| crystal | space group | case | method | remark | result | expt. |
|---|---|---|---|---|---|---|
| double perovskite La2FeCoO6 | R-3, No. 148 | (11-20) surface plane, t_film = 8.2 Å | DFT-HSE06 | - | electron affinity χ 3.73 eV | - |
| Nd2O2S | P-3m1 | (10-11) surface, 9.0 Å film | MACE-MPA-0 (machine-learned potential) | - | E_surf 1.27 J m-2 | - |
| L12 TaCo3 | Pm-3m, No. 221 | As_Co, 1 out of 24 | DFT-HSE06 | - | DOS within ~0.4 eV of EF 0.371 states/eV per atom | - |
| Ni6In2N | Fm-3m, No. 225 | (111) surface plane, t_film = 8.7 Å | DFT-HSE06 | - | work function 4.87 eV | - |
| Mn2TiSe4 | Cm, No. 8 | (010) surface plane, t_film = 5.2 Å | DFT-r2SCAN | - | electron affinity χ 5.24 eV | - |
| InGeTe3 | P21/m, No. 11 | (010) surface plane, t_film = 6.4 Å | DFT-HSE06 | doubtful: it includes the strain energy of another functional's geometry | E_surf 0.28 J m-2 | - |
| FeCo2 | C2/m, No. 12 | - | PET-OMat-S (machine-learned potential) | - | average volume per atom 11.3 Å³/atom | - |
| InAs | P42/mnm | - | GW (G0W0@HSE06) | - | computed energy gap 0.55 eV | InAs (phase not stated): band gap 0.36 eV (direct, approximate value) |
| Hf3Ru2Ni | P4/mmm | (110) surface, 11.3 Å film | optB86b-vdW | doubtful: it includes the strain energy of another functional's geometry | E_surf 2.29 J m-2 | - |
| MgPtAgGa | F-43m | (110) surface, 11.1 Å film | HISS | - | computed energy gap 0.00 eV | - |
| Hf4C3N | - | (110) film, roughly 11 Å in thickness, a {100} face of the cubic parent, outermost carbon substituted with germanium | rev-vdW-DF2 | - | computed energy gap 0.00 eV | - |
| La3Pd3Ge | Imm2, No. 44 | (010) surface plane, t_film = 6.5 Å | DFT-PBEsol | - | work function 3.29 eV | - |
| Sr2SbSnP | P21/m, No. 11 | (010) surface plane, t_film = 4.4 Å | PET-OMat-S (machine-learned potential) | - | E_surf 0.45 J m-2 | - |
| Ca2Ir2In | P4/mbm, No. 127 | (100) surface plane, t_film = 10.3 Å | DFT-r2SCAN | - | DOS within ~0.2 eV of EF 0.459 states/eV per atom | - |
| Ti2Mn3Si | P63/mmc | (10-10) surface, 8.2 Å film | DFT-PBEsol | - | magnetization M 0.32 μB per atom | - |
| Sn2SSe3 | P2/m, No. 10 | sheet, thickness of 2 layers | DFT (LDA) | - | electron affinity χ 5.54 eV | - |